Task: estimate the GGA-PBE result for GePdNi2Si4 (#6).
Answer: average distance from the Ge site to its 10 nearest neighbors 2.863 angstrom